DFT results

| crystal | space group | theory | bulk modulus B [GPa] |
|---|---|---|---|
| ThNF | R-3m | r2SCAN meta-GGA | 147 |